Simulation summary

Crystal & Space group & System & Method & Average nearest-neighbour interatomic distance [Å] & z_max − z_min of the slab's atomic positions [Å] & Shortest interatomic distance [Å] \\
\hline
CrAlF6 & R-3 & (11-20) surface, 9.9 Å film & HSE06 & 1.779 & 10.51 & 1.644 \\